Simulation summary

With transition-state theory on r2SCAN+rVV10, we obtain for (cyclopentadienyl)tris(dimethylamido)hafnium adsorbed on ZnO(0001) (wurtzite, hydroxylated, bridging OH 5.6/nm²) (1.08 nm² slab cell, gas phase at 10 Pa) (remark: not checked against measurements; a lower, reacted state exists; includes a rearrangement of the surface; the adsorbed molecule has a nearly broken bond; the polar slab has an unscreened field) a log10 θeq of the intact molecule at 250 °C, neglecting reactions of 0.0.

Calculations on bis(ethylcyclopentadienyl)ruthenium adsorbed on a full inhibitor layer of butylphosphonic acid (bound by BuPO3H2 → PC4H10O3* + ½ H2; 5.4 per nm²) on clean Co(0001) surface (1.47 nm² slab cell, gas phase at 10 Pa) with transition-state theory on r2SCAN+rVV10 (remark: not checked against measurements; with estimated vibrations) yield a log10 θeq of the intact molecule at 250 °C, neglecting reactions of -10.5.

With transition-state theory on optB88-vdW//r2SCAN+rVV10, we obtain for MoF6 adsorbed on a full inhibitor layer of acetylacetone (enol) (bound by Hacac → C5H7O2* + ½ H2; 3.3 per nm²) on bare Mo(110) (1.54 nm² cell, gas at 10 Pa) (remark: not checked against measurements; each molecule is taken to wait as the bound ion; the adsorbed precursor is ionized, so this holds only at about one per cell; with estimated vibrations) a log10 θeq of the intact molecule at 400 °C, neglecting reactions of -0.5.

Calculations on bis(cyclopentadienyl)dimethylhafnium adsorbed on a full inhibitor layer of aniline (bound by aniline → C6H6N* + ½ H2; 5.4 per nm²), less one molecule per cell, on clean Cu(111) surface (1.48 nm² slab cell, gas phase at 10 Pa) with transition-state theory on r2SCAN+rVV10 (remark: not checked against measurements; with estimated vibrations) yield a log10 θeq of the intact molecule at 250 °C, neglecting reactions of -9.4.

Calculations on tetrakis(dimethylamido)hafnium adsorbed on a full inhibitor layer of pentanenitrile (bound by BuCN → C5H8N* + ½ H2; 2.5 per nm²), less one molecule per cell, on clean Ru(0001) surface (1.57 nm² slab cell, gas phase at 10 Pa) with transition-state theory on rev-vdW-DF2//r2SCAN+rVV10 (remark: not checked against measurements; with estimated vibrations) yield a log10 θeq of the intact molecule at 250 °C, neglecting reactions of -3.3.

With transition-state theory on rev-vdW-DF2//r2SCAN+rVV10, we obtain for tris(acetylacetonato)ruthenium adsorbed on hydroxylated monoclinic ZrO2(-111) with 4.5 bridging OH nm⁻² (1.33 nm² slab cell, gas phase at 10 Pa) (remark: not checked against measurements; a lower, reacted state exists) a log10 θeq of the intact molecule at 250 °C, neglecting reactions of -7.1.

With transition-state theory on optB88-vdW//r2SCAN+rVV10, we obtain for Mo(CO)6 adsorbed on a full inhibitor layer of (dimethylamino)dimethyl(octyl)silane (bound by SiMe2(nOct)(NMe2) + H* → SiC10H23* + C2H7N; 2.8 per nm²), less one molecule per cell, on a-SiO2 (4.1 OH/nm²) (1.45 nm² slab cell, gas phase at 10 Pa) (remark: not checked against measurements; a better pose may have been missed; one patch of a glass that a learned potential made; the reference layer relaxed to a lower form; the slab has a lower form; with estimated vibrations) a log10 θeq of the intact molecule at 250 °C, neglecting reactions of -6.2.

Calculations on WF6 adsorbed on a full inhibitor layer of aniline (bound by aniline → C6H6N* + ½ H2; 2.7 per nm²) on clean W(110) surface (1.48 nm² slab cell, gas phase at 10 Pa) with transition-state theory on r2SCAN+rVV10 (remark: not checked against measurements; the adsorbed precursor is ionized, so this holds only at about one per cell; with estimated vibrations) yield a log10 θeq of the intact molecule at 400 °C, neglecting reactions of -3.5.

With transition-state theory on optB88-vdW//r2SCAN+rVV10, we obtain for bis(ethylcyclopentadienyl)ruthenium adsorbed on a full inhibitor layer of 3-hexyne (bound by hexyne + H* → C6H11*; 2.7 per nm²) on amorphous MoO3, OH coverage 4.1 nm⁻² (native MoOx model) (1.46 nm² slab cell, gas phase at 10 Pa) (remark: not checked against measurements; one patch of a glass that a learned potential made; with estimated vibrations) a log10 θeq of the intact molecule at 250 °C, neglecting reactions of -6.2.

With transition-state theory on ωB97M-V//r2SCAN+rVV10, we obtain for tricarbonyl(trimethylenemethane)ruthenium adsorbed on a full inhibitor layer of octylphosphonic acid (bound by OctPO3H2 + NH2* → PC8H18O3* + NH3; 4.3 per nm²), less one molecule per cell, on a-Si3N4 with an areal density of 4.3 per nm² for NH2 and 4.3 per nm² for NH (1.16 nm² slab cell, gas phase at 10 Pa) (remark: not checked against measurements; energies may be too low, as the slab itself rearranged; one patch of a glass that a learned potential made; the reference layer relaxed to a lower form; the slab has a lower form; with estimated vibrations) a log10 θeq of the intact molecule at 250 °C, neglecting reactions of -6.9.

With transition-state theory on r2SCAN+rVV10, we obtain for Co(CO)3(NO) adsorbed on TiN (100), bare (1.16 nm² slab cell, gas phase at 10 Pa) (remark: not checked against measurements; its electronic state is in doubt; the adsorbed molecule has a nearly broken bond) a log10 θeq of the intact molecule at 250 °C, neglecting reactions of 0.0.

Calculations on tetrakis(dimethylamido)hafnium adsorbed on a full inhibitor layer of 1-octanethiol (bound by OctSH + OH* → C8H17S* + H2O; 4.2 per nm²), less one molecule per cell, on a-HfO2 (6.7 OH/nm²) (1.19 nm² slab cell, gas phase at 10 Pa) with transition-state theory on HSE06-D3(BJ)//r2SCAN+rVV10 (remark: not checked against measurements; one patch of a glass that a learned potential made; with estimated vibrations) yield a log10 θeq of the intact molecule at 250 °C, neglecting reactions of -8.7.

With transition-state theory on r2SCAN+rVV10, we obtain for tetrakis(dimethylamido)hafnium adsorbed on a full inhibitor layer of acetic acid (bound by AcOH → C2H3O2* + H*; 3.2 per nm²), less one molecule per cell, on pristine C54-TiSi2(001) (1.57 nm² slab cell, gas phase at 10 Pa) (remark: not checked against measurements; the slab has a lower form; with estimated vibrations) a log10 θeq of the intact molecule at 250 °C, neglecting reactions of 0.0.

With transition-state theory on r2SCAN+rVV10, we obtain for tricarbonyl(trimethylenemethane)ruthenium adsorbed on a full inhibitor layer of aniline (bound by aniline → aniline*; 1.3 per nm²), less one molecule per cell, on clean Ir(111) surface (1.59 nm² slab cell, gas phase at 10 Pa) (remark: not checked against measurements; with estimated vibrations) a log10 θeq of the intact molecule at 250 °C, neglecting reactions of 0.0.

With transition-state theory on rev-vdW-DF2//r2SCAN+rVV10, we obtain for H2 adsorbed on a full inhibitor layer of butylphosphonic acid (bound by BuPO3H2 + H* → PC4H10O3* + H2; 5.1 per nm²) on H-terminated Si(100)-(2×1), one H per surface dimer atom (1.18 nm² slab cell, gas phase at 10 Pa) (remark: r2SCAN+rVV10 missed its lab check on layers' densities and losses) a log10 θeq of the intact molecule at 250 °C, neglecting reactions of -7.1.

Calculations on tricarbonyl(trimethylenemethane)ruthenium adsorbed on a full inhibitor layer of 3-hexyne (bound by hexyne + H* → C6H11*; 2.8 per nm²), less one molecule per cell, on wurtzite CoO(0001) with 5.7 bridging OH per nm² (a model of cobalt's native oxide) (1.40 nm² cell, gas at 10 Pa) with transition-state theory on rev-vdW-DF2//r2SCAN+rVV10 (remark: not checked against measurements; this method nearly closes the oxide's gap; with estimated vibrations) yield a log10 θeq of the intact molecule at 250 °C, neglecting reactions of -9.9.

Calculations on H2 adsorbed on a full inhibitor layer of ethanol (bound by EtOH + OH* → C2H5O* + H2O; 4.7 per nm²) on a-Ta2O5 (4.7 OH/nm²) (1.27 nm² slab cell, gas phase at 10 Pa) with transition-state theory on r2SCAN+rVV10 (remark: this method missed its lab check on layers' densities and losses; one patch of a glass that a learned potential made; the slab has a lower form) yield a log10 θeq of the intact molecule at 250 °C, neglecting reactions of -7.6.

With transition-state theory on HSE06-D3(BJ)//r2SCAN+rVV10, we obtain for MoCl5 adsorbed on GaN(0001) with 3/4 ML OH and 1/4 ML H2O on the top-layer Ga atoms (1.05 nm² slab cell, gas phase at 10 Pa) (remark: not checked against measurements; a lower, reacted state exists; includes a surface proton's move; the polar slab has an unscreened field; the slab has a lower form) a log10 θeq of the intact molecule at 250 °C, neglecting reactions of 0.0.

Calculations on MoCl5 adsorbed on a full inhibitor layer of phenylphosphonic acid (bound by PhPO3H2 + OH* → PC6H6O3* + H2O; 3.6 per nm²), less one molecule per cell, on a-Al2O3 (7.2 OH/nm²) (1.11 nm² slab cell, gas phase at 10 Pa) with transition-state theory on r2SCAN+rVV10 (remark: not checked against measurements; one patch of a glass that a learned potential made; the reference layer relaxed to a lower form; the slab has a lower form; with estimated vibrations) yield a log10 θeq of the intact molecule at 400 °C, neglecting reactions of -6.7.

With transition-state theory on ωB97M-V//r2SCAN+rVV10, we obtain for (1-ethyl-1,4-cyclohexadiene)(ethylbenzene)ruthenium adsorbed on amorphous Si2N2O with surface coverages of 1.7 nm⁻² for NH2, 3.4 nm⁻² for OH and 3.4 nm⁻² for NH (1.18 nm² slab cell, gas phase at 10 Pa) (remark: not checked against measurements; one patch of a glass that a learned potential made; the slab has a lower form) a log10 θeq of the intact molecule at 250 °C, neglecting reactions of -4.4.

Calculations on bis(ethylcyclopentadienyl)ruthenium adsorbed on a full inhibitor layer of bis(dimethylamino)dimethylsilane (bound by SiMe2(NMe2)2 + H* → SiC4H12N* + C2H7N; 1.9 per nm²), less one molecule per cell, on OH-terminated disordered RuO2 layer on Ru(0001) at 3.8 OH/nm², modelling native ruthenium oxide (1.57 nm² slab cell, gas phase at 10 Pa) with transition-state theory on rev-vdW-DF2//r2SCAN+rVV10 (remark: not checked against measurements; its electronic state is in doubt; one patch of a glass that a learned potential made; with estimated vibrations) yield a log10 θeq of the intact molecule at 250 °C, neglecting reactions of -7.1.

With transition-state theory on r2SCAN+rVV10, we obtain for tricarbonyl(trimethylenemethane)ruthenium adsorbed on bare WC(0001), W termination (0.88 nm² slab cell, gas phase at 10 Pa) (remark: not checked against measurements; the adsorbed molecule has a nearly broken bond) a log10 θeq of the intact molecule at 250 °C, neglecting reactions of 0.0.

With transition-state theory on r2SCAN+rVV10, we obtain for SiCl4 adsorbed on Si0.5Ge0.5(100)(2×1) at 1 ML Cl coverage (one Cl on each dimer atom) (1.22 nm² slab cell, gas phase at 10 Pa) (remark: not checked against measurements; one random arrangement of the alloy) a log10 θeq of the intact molecule at 250 °C, neglecting reactions of -9.7.

Calculations on MoCl5 adsorbed on a full inhibitor layer of aniline (bound by aniline → C6H6N* + H*; 3.6 per nm²), less one molecule per cell, on clean CoSi2(111) terminated by a Si-Co-Si trilayer (1.10 nm² slab cell, gas phase at 10 Pa) with transition-state theory on rev-vdW-DF2//r2SCAN+rVV10 (remark: not checked against measurements; with estimated vibrations) yield a log10 θeq of the intact molecule at 400 °C, neglecting reactions of -2.0.

Calculations on H2 adsorbed on Cu2O(100) with 5.6 bridging OH per nm² (a model of copper's native oxide), carrying the product of O-H* + MoO2(acac)2 → O-MoO2(acac)* + Hacac (1.43 nm² slab cell, gas phase at 10 Pa) with transition-state theory on r2SCAN+rVV10 (remark: not checked against measurements; the precursor's own reaction is doubtful) yield a log10 θeq of the intact molecule at 250 °C, neglecting reactions of -7.8.

Calculations on tetrakis(dimethylamido)hafnium adsorbed on a full inhibitor layer of pyridine (bound by pyridine → C5H4N* + ½ H2; 4.2 per nm²) on bare Pt(111) (1.67 nm² cell, gas at 10 Pa) with transition-state theory on rev-vdW-DF2//r2SCAN+rVV10 (remark: not checked against measurements; with estimated vibrations) yield a log10 θeq of the intact molecule at 250 °C, neglecting reactions of -10.5.

Calculations on HfCl4 adsorbed on a full inhibitor layer of (dimethylamino)trimethylsilane (bound by SiMe3(NMe2) → SiC5H14N* + ½ H2; 1.9 per nm²), less one molecule per cell, on bare TaN(100) (cubic, distorted) (1.54 nm² slab cell, gas phase at 10 Pa) with transition-state theory on rev-vdW-DF2//r2SCAN+rVV10 (remark: not checked against measurements; its electronic state is in doubt; the ideal slab's distortion is peculiar to this cell; with estimated vibrations) yield a log10 θeq of the intact molecule at 250 °C, neglecting reactions of 0.0.

With transition-state theory on optB88-vdW//r2SCAN+rVV10, we obtain for MoO2Cl2 adsorbed on hydroxylated rutile SnO2(110) with terminal and bridging OH at 4.7 and 4.7 per nm² respectively (1.29 nm² slab cell, gas phase at 10 Pa) (remark: not checked against measurements; sensitive to the slab's thickness) a log10 θeq of the intact molecule at 250 °C, neglecting reactions of -6.0.

Calculations on TiCl4 adsorbed on a full inhibitor layer of acetylacetone (enol) (bound by Hacac + OH* → C5H7O2* + H2O; 2.0 per nm²), less one molecule per cell, on a-TiO2 (4.1 OH/nm²) (1.46 nm² slab cell, gas phase at 10 Pa) with transition-state theory on HSE06-D3(BJ)//r2SCAN+rVV10 (remark: not checked against measurements; a better pose may have been missed; one patch of a glass that a learned potential made; with estimated vibrations) yield a log10 θeq of the intact molecule at 250 °C, neglecting reactions of -1.2.